DFT results

MoCl(ads) → Mo(ads) + Cl(ads) on Si-covered Mo(321) (16.2 Si atoms/nm²), supercell area of 1.11 nm² / rev-vdW-DF2 (remark: this method puts whole depositions too far uphill; the surface itself rearranges; the layer rearranges into a higher form than its reference, and a lower one may exist) / reaction energy (each species adsorbed separately) 0.18 eV
reaction Ru(C2H5)Cp(CO)2* + H* → Ru(C2H5)(CO)2* + CpH* on Ru(10-15) / r2SCAN+rVV10//rev-vdW-DF2 (remark: this method puts whole depositions too far uphill) / reaction energy (each species adsorbed separately) -1.54 eV